Simulation summary

orthorhombic Cu2ZnSiS4, at 5 GPa by PBEsol => static dielectric constant 9
MgBe2ZnSeS3 (Cm, no. 8) by r2SCAN => static dielectric constant 8
RbScTe2 (P63/mmc, no. 194) by LDA (remark: doubtful) => static dielectric constant 16
LiAgGeO3 (P212121, no. 19) by PBEsol (remark: doubtful) => static dielectric constant 11